Computed values

NiAuPd2In2 (P3m1), using the NiAuCu2In2 cell parameters / WC / DOS near E_F (about ±0.2 eV): 0.410 states/eV per atom
AgPdMn2As2 (P-4m2) / GGA-PBE (remark: not the ground state) / DOS near E_F (about ±0.2 eV): 0.517 states/eV per atom / spin polarization near the Fermi level: -27.83 % / maximum site-projected spin moment: 4.407 μB
rock-salt InSb / GGA-PBEsol / DOS near E_F (about ±0.2 eV): 0.623 states/eV per atom / ⟨v_F⟩: 10.11 10⁵ m/s
In2SbF (P4/nmm), on the lattice of In2AsF / PBE+D3 / DOS near E_F (about ±0.2 eV): 0.381 states/eV per atom
Sr2LaIn (Fm-3m) / GGA-PBE / DOS near E_F (about ±0.2 eV): 1.572 states/eV per atom / ⟨v_F⟩: 2.266 10⁵ m/s
FeNiB (Ima2), +3.6% biaxial strain in the (001) plane, other dimensions held / WC / DOS near E_F (about ±0.2 eV): 0.773 states/eV per atom / spin polarization near the Fermi level: -37.20 % / maximum site-projected spin moment: 2.009 μB
Ti3InN4 (Pm-3m), using the Zr3InN4 cell parameters / GGA-PBE / DOS near E_F (about ±0.2 eV): 0.650 states/eV per atom / spin polarization near the Fermi level: 24.76 % / maximum site-projected spin moment: 0.145 μB
BaTi2HfO6 (R32) / GGA-PBE / DOS near E_F (about ±0.2 eV): 0.366 states/eV per atom / spin polarization near the Fermi level: 59.08 % / maximum site-projected spin moment: 0.524 μB
CdCuO2 (P4/mmm) / revTPSS / DOS near E_F (about ±0.2 eV): 0.584 states/eV per atom / ⟨v_F⟩: 3.484 10⁵ m/s
rock-salt TiN (Fm-3m), -1.5% uniaxial strain along [001] / GGA-PBEsol / DOS near E_F (about ±0.2 eV): 0.400 states/eV per atom / ⟨v_F⟩: 7.331 10⁵ m/s / E_strained − E_unstrained: 3.794 meV atom⁻¹ / uniaxial normal stress (compression negative): -9.526 GPa
ordered Hf0.5Zr0.5N (P-6m2), -1.5% equibiaxial strain in (11-20) / GGA-PBE / DOS near E_F (about ±0.2 eV): 0.251 states/eV per atom / E_strained − E_unstrained: 9.687 meV atom⁻¹ / mean in-plane stress σ_∥ (positive = tensile): -8.858 GPa
AlGaCdS4, isolated sheet, using the AlGaMgS4 cell parameters / WC / DOS near E_F (about ±0.2 eV): 0.250 states/eV per atom
Ru2Rh (Cmcm) / r²SCAN / DOS near E_F (about ±0.2 eV): 0.815 states/eV per atom
HfMoN2 (P-3m1) / GGA-PBE (remark: doubtful) / DOS near E_F (about ±0.2 eV): 0.285 states/eV per atom / ⟨v_F⟩: 3.461 10⁵ m/s
tetragonal WSi2 (I4/mmm) / PBE+SOC / DOS near E_F (about ±0.2 eV): 0.090 states/eV per atom
MnFe3 (P-6m2) / WC / DOS near E_F (about ±0.2 eV): 1.187 states/eV per atom / ⟨v_F⟩: 3.222 10⁵ m/s
Hf2Zr2CN3 (Imm2), +2% biaxial strain in the (010) plane / WC / DOS near E_F (about ±0.2 eV): 0.271 states/eV per atom
AgCuIn4 (I422), -1% equibiaxial strain in (110) / GGA-PBEsol / DOS near E_F (about ±0.2 eV): 0.374 states/eV per atom / mean in-plane stress σ_∥ (positive = tensile): -0.712 GPa
Pt2ZnSn (F-43m), under 4 GPa / rev-vdW-DF2 / DOS near E_F (about ±0.2 eV): 0.499 states/eV per atom / ⟨v_F⟩: 6.797 10⁵ m/s
Ti2IrNi (Fm-3m) / GGA-PBEsol / DOS near E_F (about ±0.2 eV): 0.979 states/eV per atom / ⟨v_F⟩: 3.166 10⁵ m/s
GeCSi6 (R3), -3% (0001) biaxial strain, out-of-plane dimension fixed / r²SCAN / DOS near E_F (about ±0.2 eV): 0.133 states/eV per atom / mean in-plane stress σ_∥ (positive = tensile): -8.059 GPa
GaGeN2 (P6_3/mmc) / revPBE / DOS near E_F (about ±0.2 eV): 0.355 states/eV per atom
MgHfZr2 (Pmm2) / SCAN / DOS near E_F (about ±0.2 eV): 1.067 states/eV per atom
Ti4CoNiCu2 (P4mm), +3.6% biaxial strain in the (110) plane / GGA-PBE / DOS near E_F (about ±0.2 eV): 0.892 states/eV per atom / spin polarization near the Fermi level: -18.73 % / maximum site-projected spin moment: 1.103 μB / E_strained − E_unstrained: 24.36 meV atom⁻¹ / mean in-plane stress σ_∥ (positive = tensile): 7.363 GPa